- Y2RhIrGa4 (Amm2): r2SCAN NN Ga–Ga separation 2.59 Å, NN Rh–Ga separation 2.59 Å, NN Ir–Ga separation 2.60 Å, NN Y–Rh separation 2.87 Å, NN Y–Ir separation 2.89 Å